rev-vdW-DF2 run on Ru(C6H6)(chd) adsorbed on Al-terminated RuAl(100) precovered with 4.3 C2H5 per nm², 1.61 nm² cell, chd: 1,3-cyclohexadiene finished: longest Ru–C bond in the adsorbed species = 2.26 angstrom, longest carbon-carbon bond length in the adsorbate = 1.54 angstrom